Computed values

brookite TiO2 (+1.5% (001) biaxial strain, out-of-plane dimension fixed) was studied in r2SCAN meta-GGA, where its electron effective mass equals 1.64 electron masses. In experiments on unstrained TiO2 (anatase, I41/amd), the electron mass is 1 m_e (approximate).
monoclinic N (C2/c) (P = 6 GPa) was studied in rev-vdW-DF2 (remark: doubtful), where its electron effective mass equals 1.57 electron masses.
In2Al4As3P3 (P3m1) (+1.5% biaxial strain in the (0001) plane, other dimensions held) was studied in optPBE-vdW, where its electron effective mass equals 0.10 electron masses.
rhombohedral Al6N5As (R3) (biaxially strained by +0.5% in the (0001) plane) was studied in TASK, where its electron effective mass equals 0.28 electron masses.
rhombohedral AgKC2N2 (R-3m) ([1-100] axis strained uniaxially by -2%) was studied in TASK (remark: doubtful), where its electron effective mass equals 0.99 electron masses.
cubic InCoZrMg (F-43m) (in the MgZrIrIn lattice) was studied in r2SCAN+rVV10, where its electron effective mass equals 1.39 electron masses.
Within HSE06+D3, triclinic C3H5NS2 (P-1) (P = 1.5 GPa) is found to have an electron effective mass of 2.69 electron masses.
triclinic ZnMg4SSe4 (P1) ([001] axis strained uniaxially by -3%) was studied in BLYP, where its electron effective mass equals 0.20 electron masses.
rhombohedral Ga2Y2Sc3N7 (R3m) (biaxially strained by -2.4% in the (0001) plane) was studied in r2SCAN meta-GGA, where its electron effective mass equals 0.37 electron masses.
Within TASK, C12H12S4 (P21/c) (at 4 GPa) is found to have an electron effective mass of 4.79 electron masses.
RuO4 (C2/c) was studied in rev-vdW-DF2, where its electron effective mass equals 2.45 electron masses.
Within TM, monoclinic C3H9ClSn (P21/m) is found to have an electron effective mass of 0.57 electron masses.
Within rVV10, triclinic C4H5BrClN3 (P-1) (P = 1.5 GPa) (remark: doubtful) is found to have an electron effective mass of 4.21 electron masses.
monoclinic C10H10Br4N2Pt (C2/m) ([001]–[010] shear strain: +4.5%) was studied in rVV10, where its electron effective mass equals 2.81 electron masses.
Within r2SCAN+D3(BJ), hexagonal WSe2 (P-6m2) (+3% (0001) biaxial strain, out-of-plane dimension fixed) is found to have an electron effective mass of 0.44 electron masses.
Within r2SCAN+D4, triclinic C14H10B2Cl4O4 (P-1) (remark: doubtful) is found to have an electron effective mass of 3.48 electron masses.
Cs2ThI6 (Fm-3m) was studied in DFT (PBEsol), where its electron effective mass equals 0.94 electron masses.
orthorhombic Al2SnO4 (Cmcm) was studied in DFT-LDA, where its electron effective mass equals 0.55 electron masses.
tetragonal MnNa2SiSe4 (P-4) was studied in DFT (PBEsol), where its electron effective mass equals 1.66 electron masses.
Within DFT (PBEsol), monoclinic AlIn2YN4 (C2/m) is found to have an electron effective mass of 0.14 electron masses.
Within mTASK, Sr2ZrSnO6 (Fm-3m) is found to have an electron effective mass of 0.42 electron masses.
orthorhombic SnPbS2 (Amm2) (biaxially strained by +1% in the (001) plane) was studied in r2SCAN+rVV10, where its electron effective mass equals 0.22 electron masses.
Within rSCAN, orthorhombic BrI (Cmcm) (-3% (001) biaxial strain, out-of-plane dimension fixed) is found to have an electron effective mass of 0.74 electron masses.
Within r2SCAN meta-GGA, monoclinic Sn3Zn4SiP8 (C2) (biaxially strained by -1.2% in the (001) plane) (remark: doubtful) is found to have an electron effective mass of 0.34 electron masses.
Within HSE06 hybrid DFT, Ca2Ti2SnO8 (C2/m) (-3% uniaxial strain along [001]) (remark: doubtful) is found to have an electron effective mass of 2.08 electron masses.
monoclinic GaScLa2O6 (C2/m) (in the La2ScAlO6 lattice) was studied in r2SCAN+rVV10, where its electron effective mass equals 0.92 electron masses.
triclinic C22H2F10O2Se3 (P-1) was studied in HSE06+D3(BJ) (remark: doubtful: the cell isn't fully relaxed), where its electron effective mass equals 5.91 electron masses.
Within DFT (PBEsol), orthorhombic PbSnGe4Si10 (Amm2) (biaxially strained by -0.75% in the (010) plane) (remark: doubtful: the gap is so narrow that the bands may be inverted) is found to have an electron effective mass of 0.19 electron masses.
Within HSE06 hybrid DFT, tetragonal MoCaSe4 (I41/a) is found to have an electron effective mass of 0.67 electron masses.
Within DFT (PBEsol), dolomite (MgCaC2O6) ([11-20] axis strained uniaxially by -0.8%) (remark: doubtful: two programs disagree under PBEsol) is found to have an electron effective mass of 1.81 electron masses.
Within r2SCAN+D3(BJ)-ATM, monoclinic C5H4F2OS2 (C2/c) (remark: doubtful) is found to have an electron effective mass of 2.25 electron masses.
Within DFT (PBEsol), rhombohedral TlOsBr6 (R-3m) (+1.5% [11-20] uniaxial strain, lateral dimensions fixed) (remark: doubtful) is found to have an electron effective mass of 1.09 electron masses.